Simulation summary

We ran r2SCAN meta-GGA on Fe3AlSi2 (P-3m1, No. 164) and found that its density is 6.63 g/cm3, its decomposition energy ΔEd (compound minus competing phases) is 6 meV per atom, its cohesive energy is 4.77 eV atom⁻¹ and its density of states at the Fermi level is 0.51 per eV per atom. We ran r2SCAN meta-GGA on LaNi4Pt (F-43m) and found that its net magnetization is 0.37 μ_B/atom. When Ag2CdAlTe4 (I-42m, No. 121) (NSP calculation) is calculated with r2SCAN+rVV10, the bulk modulus B is 47 GPa. We ran r2SCAN+rVV10 on FeNbSe3 (P21/m, No. 11) and found that its formation energy from the elements is -0.73 eV atom⁻¹. When Au5Al (C2/m, No. 12) is calculated with r2SCAN meta-GGA, the formation energy from the elements is -0.14 eV atom⁻¹. When the (111) facet of dicalcium germanate (Ca2GeO4) (Pbam, No. 55) is calculated with r2SCAN+rVV10 (remark: about 1.6 eV more on a face of like energy), the electron affinity Eea calculated with a semilocal XC functional is 2.09 eV and the IE (semilocal DFT) is 5.54 eV. We ran r2SCAN meta-GGA on Ti5N2 (C2/c, No. 15) and found that its bulk modulus B is 183 GPa. When W7MoSe16 (P-6m2, No. 187) is calculated with G0W0 with spin-orbit coupling, the calculated VBM–CBM gap is 1.33 eV. We ran r2SCAN meta-GGA on AuScW2O8 (P2/c, No. 13) and found that its net magnetization is 0.00 μ_B/atom. When the Os5ZnSi4 (001) surface (P4/mmm, No. 123) is calculated with RPBE (remark: on the Os side of (001), next to Os), the activation barrier Ea for dissociating gaseous N2 on the surface, calculated with the RPBE functional is 0.42 eV, the RPBE activation energy for N2* dissociation is 1.28 eV, the N2 dissociation TS energy (RPBE) is 0.418 eV and the E_ads(dissociated N2, adjacent fragments, RPBE) is -0.40 eV. We ran r2SCAN meta-GGA on GdNiO2 (P21/m, No. 11) (remark: the magnetic order is undecided) and found that its maximum local moment m_max is 6.85 μB, its μ0M is 1.12 T and its energy change from FM to the most stable non-FM ordering is -8 meV per magnetic atom. When Ba4GaSbO8 (Cmmm, No. 65) is calculated with r2SCAN meta-GGA, the shear modulus is 49 GPa and the Young's modulus is 126 GPa. When the (100) surface of TaNb5C4 (C2/m) is calculated with r2SCAN+rVV10, the work function φ is 4.30 eV. We ran r2SCAN meta-GGA on Ca2LaSnN (P4/mmm, No. 123) and found that its average volume per atom is 24.5 Å^3/atom. When BaTh(PO4)2 (C2/c, No. 15) is calculated with r2SCAN meta-GGA, the average volume per atom is 13.6 Å^3/atom. When the WCo3 (0001) surface (P-6m2, No. 187) is calculated with r2SCAN meta-GGA, the r2SCAN energy change on adsorption of H2O without dissociation is -0.49 eV. When 2H-LiTaS2 (P63/mmc, No. 194) is calculated with r2SCAN meta-GGA, the average volume per atom is 15.7 Å^3/atom. We ran r2SCAN+rVV10 on CuHg2GaSe4 (I-4) and found that its net magnetization is 0.00 μ_B/atom. We ran r2SCAN meta-GGA on H at an interstitial site in Hf4AuC2N (R-3m, No. 166) and found that its binding energy for single-H insertion is 0.30 eV, its excess volume of the cell with one added H atom over the pristine cell is 3.3 Å^3 and its total magnetic moment of the cell with one extra H atom relative to the pristine cell is 0.00 μB. When CaGdAl4 (F-43m, No. 216) is calculated with r2SCAN meta-GGA, the maximum local moment m_max is 7.35 μB, the μ0M is 0.00 T, the magnitude of the spin polarisation P at the Fermi energy is 0.00 % and the energy change from FM to the most stable non-FM ordering is -14 meV per magnetic atom. When RbYSe2 (P63/mmc, No. 194) is calculated with HSE06 hybrid DFT, the calculated VBM–CBM gap is 2.86 eV. We ran r2SCAN meta-GGA on Sr3Cu2Sc2O5S2 (I4/mmm, No. 139) (remark: no self-trapped carrier was found) and found that its EST(h⁺) is 0.00 eV. We ran r2SCAN+rVV10 on the MgNbBr6 (10-13) surface (P-31c, No. 163) and found that its surface energy γ is 0.20 J/m². We ran HSE06 hybrid DFT on Ca4TeS3 (Pm-3m, No. 221) and found that its calculated VBM–CBM gap is 3.03 eV.